Experiment gives BaNi2P2 (122 type, I4/mmm) a band gap of 0 eV (a metal, no gap). With DFT-HSE06, we obtain for BaNi₂P₂ [Fddd, no. 70] a calculated band gap E_g of 0.0 eV.
Calculations on InCl₅ [P2/m, no. 10] with r²SCAN+rVV10 yield a calculated band gap E_g of 2.3 eV.
When ZnFe2O4 (Fd-3m) is measured, the optical gap is 1.9 eV (spinel, indirect). Calculations on spinel ZnFe2O4 [Fd-3m] with GW (G₀W₀@r²SCAN) yield a calculated band gap E_g of 2.4 eV.
Calculations on VCrMnSi [F4̄3m, no. 216] with DFT-HSE06 yield a calculated band gap E_g of 0.0 eV.